At the DFT (LDA) level, monoclinic V5Mo (C2/m) shows a near-Fermi-level density of states (DOS, window half-width ≈ 0.2 eV) of 1.474 states/eV per atom. At the DFT (r2SCAN) level, tetragonal ordered Mg0.2Zn0.8 (I4/m) (in the MgAl4 lattice) shows a near-Fermi-level density of states (DOS, window half-width ≈ 0.2 eV) of 0.339 states/eV per atom, a direction-averaged ωp of 9.738 eV, an in-plane Drude plasma frequency of 9.753 eV, a ħω_p,c of 9.708 eV, a mean ρ0 × λ over crystal directions of 7.188 10⁻¹⁶ Ω m² and a basal-plane ρλ of 7.223 10⁻¹⁶ Ω m². According to GFN1-xTB (tight binding), orthorhombic SnSi4C2Ge3 (Imm2) has a near-Fermi-level density of states (DOS, window half-width ≈ 0.2 eV) of 0.234 states/eV per atom. According to HISS+SOC, tetragonal NbCuRhAl (P4mm) has a near-Fermi-level density of states (DOS, window half-width ≈ 0.2 eV) of 0.442 states/eV per atom and an average vF of 5.029 10⁵ m/s. At the DFT (LDA) level, ZrWSi (Fmmm) shows a near-Fermi-level density of states (DOS, window half-width ≈ 0.2 eV) of 0.697 states/eV per atom. At the DFT-PBEsol level, tetragonal SrCu2In2 (I4/mmm) (in the SrIr2In2 lattice) shows a near-Fermi-level density of states (DOS, window half-width ≈ 0.2 eV) of 0.508 states/eV per atom, a direction-averaged ωp of 5.956 eV, an in-plane Drude plasma frequency of 6.352 eV, a ħω_p,c of 5.071 eV, a mean ρ0 × λ over crystal directions of 11.30 10⁻¹⁶ Ω m² and a basal-plane ρλ of 9.872 10⁻¹⁶ Ω m². According to DFT-PBEsol, tetragonal Cu3AsS4 (I-42m) (uniaxial [100] strain of +2%) has a near-Fermi-level density of states (DOS, window half-width ≈ 0.2 eV) of 0.192 states/eV per atom, a strain energy of 1.319 meV atom⁻¹ and a tension-positive uniaxial stress of 1.193 GPa. At the r2SCAN+D3(BJ) level, 3R-niobium disulfide (sheared by +1.5% between the [11-20] and [0001] axes) shows a near-Fermi-level density of states (DOS, window half-width ≈ 0.2 eV) of 0.924 states/eV per atom, an average vF of 2.187 10⁵ m/s, a strain energy of 0.146 meV atom⁻¹ and a σ_shear of 0.164 GPa. At the r2SCAN+D3(BJ) level, 3R-NbSe2 (R3m) (-0.5% biaxial strain in the (0001) plane) shows a near-Fermi-level density of states (DOS, window half-width ≈ 0.2 eV) of 0.898 states/eV per atom, an average vF of 2.394 10⁵ m/s, a strain energy of 0.626 meV atom⁻¹ and a mean in-plane stress σ∥ (positive = tensile) of -1.028 GPa. According to DFT (LDA), PbSi3 (C2/m) has a near-Fermi-level density of states (DOS, window half-width ≈ 0.2 eV) of 0.092 states/eV per atom. According to DFT (LDA), trigonal RuRh2 (P-3m1) has a near-Fermi-level density of states (DOS, window half-width ≈ 0.2 eV) of 1.040 states/eV per atom and an average vF of 5.595 10⁵ m/s. At the vdW-DF-cx level, tetragonal Mg2LaPd2 (I4/mmm) shows a near-Fermi-level density of states (DOS, window half-width ≈ 0.2 eV) of 0.468 states/eV per atom. At the vdW-DF-cx level, trigonal PtSeTe (P-3m1) (uniaxial [1-100] strain of -2.25%) shows a near-Fermi-level density of states (DOS, window half-width ≈ 0.2 eV) of 0.412 states/eV per atom. At the HSE12s level, orthorhombic ordered Ta0.5Nb0.5P (Pmm2) (-1.5% equibiaxial strain in (010)) shows a near-Fermi-level density of states (DOS, window half-width ≈ 0.2 eV) of 0.077 states/eV per atom, a strain energy of 8.367 meV atom⁻¹ and a mean in-plane stress σ∥ (positive = tensile) of -5.888 GPa. According to r2SCAN+D4, Ba2CuO3 (Immm) has a near-Fermi-level density of states (DOS, window half-width ≈ 0.2 eV) of 0.115 states/eV per atom. According to BLYP, TiTaSi2 (P2/m) (on the lattice of TiTaAl2) has a near-Fermi-level density of states (DOS, window half-width ≈ 0.2 eV) of 0.881 states/eV per atom and an average vF of 3.852 10⁵ m/s. At the DFT-PBEsol level, TaW2VP4 (P-6m2) shows a near-Fermi-level density of states (DOS, window half-width ≈ 0.2 eV) of 0.462 states/eV per atom, a Hill shear modulus of 144.6 GPa, a VRH Young's modulus of 358.1 GPa, a c11 of 345.2 GPa, a c12 of 120.0 GPa and a c13 of 175.7 GPa. At the DFT (r2SCAN) level, monoclinic Cu5In (C2/m) (biaxially strained by +3% in the (001) plane, cell otherwise fixed) shows a near-Fermi-level density of states (DOS, window half-width ≈ 0.2 eV) of 0.309 states/eV per atom and a mean in-plane stress σ∥ (positive = tensile) of 7.596 GPa. According to SCAN, orthorhombic NbMo2Al (Ama2) has a near-Fermi-level density of states (DOS, window half-width ≈ 0.2 eV) of 0.634 states/eV per atom. According to optB88-vdW, InPtPd2 (P4/mmm) has a near-Fermi-level density of states (DOS, window half-width ≈ 0.2 eV) of 0.822 states/eV per atom and an average vF of 3.535 10⁵ m/s. According to DFT (LDA), FeCr2S4 (C2/m) has a near-Fermi-level density of states (DOS, window half-width ≈ 0.2 eV) of 0.750 states/eV per atom. At the revTPSS level, cubic LiMgIrSn (F-43m) shows a near-Fermi-level density of states (DOS, window half-width ≈ 0.2 eV) of 0.407 states/eV per atom and an average vF of 7.768 10⁵ m/s. At the rMS-RPBEl level, CdRhNiTl (F-43m) shows a near-Fermi-level density of states (DOS, window half-width ≈ 0.2 eV) of 0.653 states/eV per atom and an average vF of 4.249 10⁵ m/s. At the DFT-PBEsol level, orthorhombic NbWAl (Fmm2) shows a near-Fermi-level density of states (DOS, window half-width ≈ 0.2 eV) of 0.500 states/eV per atom, a Hill shear modulus of 93.63 GPa, a VRH Young's modulus of 241.5 GPa, a Poisson's ratio from the Hill-averaged bulk and shear moduli of 0.290, a polycrystalline P-wave velocity of 5.529 km/s and a transverse sound velocity vt of the polycrystalline aggregate of 3.007 km/s. At the DFT-PBEsol level, CoBiS (Pmn21) shows a near-Fermi-level density of states (DOS, window half-width ≈ 0.2 eV) of 0.456 states/eV per atom. According to AM05, orthorhombic NbTa2Ge2Si4 (C222) has a near-Fermi-level density of states (DOS, window half-width ≈ 0.2 eV) of 0.366 states/eV per atom. According to r2SCAN+SOC, tetragonal InGeGaTe3 (I4mm) (remark: doubtful: the average over energy may be far from the value at the Fermi level itself, and can even change the other way) has a near-Fermi-level density of states (DOS, window half-width ≈ 0.2 eV) of 0.339 states/eV per atom. According to hybrid DFT (HSE06), Au2AgZn (P4/mmm) (at 16 GPa) has a near-Fermi-level density of states (DOS, window half-width ≈ 0.2 eV) of 0.239 states/eV per atom and an average vF of 11.47 10⁵ m/s. According to SOGGA, Mg2LuAs2 (P-3m1) (on the lattice of Mg2LaAs2) has a near-Fermi-level density of states (DOS, window half-width ≈ 0.2 eV) of 0.424 states/eV per atom. According to optB88-vdW, β-tungsten monoboride (Cmcm) has a near-Fermi-level density of states (DOS, window half-width ≈ 0.2 eV) of 0.407 states/eV per atom and an average vF of 6.524 10⁵ m/s. According to hybrid DFT (HSE06), hexagonal CuAg (P-6m2) has a near-Fermi-level density of states (DOS, window half-width ≈ 0.2 eV) of 0.235 states/eV per atom and an average vF of 14.56 10⁵ m/s. At the MGGAC level, rhombohedral PbMoF6 (R-3) shows a near-Fermi-level density of states (DOS, window half-width ≈ 0.2 eV) of 0.973 states/eV per atom, a spin polarisation in the vicinity of the Fermi level of 100 % and a maximum spin magnetic moment on a single atom of 1.765 μB.